According to HSE06 on r2SCAN+rVV10 geometries, zinc-blende-type Al0.67Sc0.33N alloyed with B at a cation fraction of 8.33% (stress-free, one quasi-random Al28Sc16B4N48 cell) (remark: this method missed its lab check) has a calculated band-gap energy (counting any defect levels) of 2.87 eV.